| Formula | System | Functional | Remark | Result |
|---|---|---|---|---|
| the reaction cyclo[C(CH3)(O)CHCHCHCH]* → CH3C(O)CHCHCHCH* on Rh(111) | - | optB88-vdW//rev-vdW-DF2 | the same calculation in rev-vdW-DF2 missed its lab check | forward activation barrier from the adsorbed reactant 0.69 eV |
| the reaction CFO* → CO* + F* on Ir(211) | - | optB88-vdW//rev-vdW-DF2 | the same calculation in rev-vdW-DF2 missed its lab check; the saddle is mainly another motion than the bond's breaking | forward activation barrier from the adsorbed reactant 0.51 eV |
| cyclo[C(CC)CHCH(O)CHCHCH]* + * → cyclo[C(CC)CCH(O)CHCHCH]* + H* over Mo(111) | - | r2SCAN+rVV10//rev-vdW-DF2 | the same calculation in rev-vdW-DF2 missed its lab check | forward activation barrier from the adsorbed reactant 0.75 eV |
| the reaction CH2NH2* → CH2* + NH2* on Al-terminated θ-CuAl2(001) | - | optB88-vdW//rev-vdW-DF2 | the same calculation in rev-vdW-DF2 missed its lab check | forward activation barrier from the adsorbed reactant 1.25 eV |
| the reaction CH2C(O)CHC(CH)O* → CH2C(O)CHC(C)O* + H* on Ru(10-11) | - | RPBE//rev-vdW-DF2 | - | forward activation barrier from the adsorbed reactant 0.21 eV |
| surface reaction NHNH_ads → NHN_ads + H_ads on HfN(100), Hf/N termination | - | optB88-vdW//rev-vdW-DF2 | the same calculation in rev-vdW-DF2 missed its lab check; the program warned about an electronic state | forward activation barrier from the adsorbed reactant 1.30 eV; ETS − E(gas-phase reactant) -1.92 eV |
| the reaction Ti(NH2)Cl4* → Ti(HCl)(NH)Cl3* on N/Ti-terminated TiN(100) | - | optB88-vdW//rev-vdW-DF2 | the same calculation in rev-vdW-DF2 missed its lab check | forward activation barrier from the adsorbed reactant 1.39 eV |
| elementary step *AlH2(Me-amd) → *AlH2 + *Me-amd on the Al/Ir termination of IrAl(110) | Me-amd: N,N'-dimethylacetamidinate | rev-vdW-DF2 | this method missed its lab check; a bond is so stretched that an adsorbate may be little more than its pieces; the barrier may be far too high, as the path may not begin at the reactant's lowest pose; DFT didn't follow the whole path | forward activation barrier from the adsorbed reactant 1.76 eV |
| SiI2CH3(ads) → CH3(ads) + SiI2(ads) on hexagonal MoSi2(10-11) (Si termination) | - | r2SCAN+rVV10//rev-vdW-DF2 | the same calculation in rev-vdW-DF2 missed its lab check; the surface itself rearranges | forward activation barrier from the adsorbed reactant 1.86 eV |
| the reaction CHNH2* → CHNH* + H* on Cu(111) | - | rev-vdW-DF2 | this method missed its lab check | forward activation barrier from the adsorbed reactant 1.12 eV |
| CH2CHCH2* → CH2CHCH* + H* on Ni(111) | - | rev-vdW-DF2 | this method missed its lab check | forward activation barrier from the adsorbed reactant 0.55 eV |
| bond cleavage in adsorbed AlH(N(CH3)3) yielding the adsorbates AlH and N(CH3)3 on aluminum-terminated Al3Ta(110) | - | optB88-vdW//rev-vdW-DF2 | the same calculation in rev-vdW-DF2 missed its lab check | forward activation barrier from the adsorbed reactant 0.66 eV |
| reaction SiClI* → SiCl* + I* on Si-terminated ZrSi2(021) (axes c < a < b) | - | optB88-vdW//rev-vdW-DF2 | the same calculation in rev-vdW-DF2 missed its lab check | forward activation barrier from the adsorbed reactant 0.17 eV |
| Cl loss from adsorbed MoO(NH3)Cl to give MoO(NH3)* and Cl* on β-Mo2N(001) with Mo/N termination | - | rev-vdW-DF2 | this method missed its lab check | forward activation barrier from the adsorbed reactant 0.72 eV |
| Ta(NH3)Br2* → TaBr2* + NH3* on the N-terminated ε-TaN(10-11) surface | - | RPBE//rev-vdW-DF2 | - | forward activation barrier from the adsorbed reactant 0.48 eV |
| SiHI(ads) → SiI(ads) + H(ads) on C54-TiSi2(131) (Si/Ti termination, a < b < c) | - | rev-vdW-DF2 | this method missed its lab check; the top lies below the separated reactants or products | forward activation barrier from the adsorbed reactant 0.35 eV |
| surface reaction AlClI2_ads → AlI2_ads + Cl_ads on RhAl(110), Al/Rh termination | - | rev-vdW-DF2 | this method missed its lab check; a pose with a barely broken bond is lower; the saddle has no imaginary mode on a rigid slab | forward activation barrier from the adsorbed reactant 0.13 eV |
| the reaction AlI* → Al* + I* on Al-terminated Al3Ti(110) | - | optB88-vdW//rev-vdW-DF2 | the same calculation in rev-vdW-DF2 missed its lab check | forward activation barrier from the adsorbed reactant 0.52 eV; ETS − E(gas-phase reactant) -1.59 eV |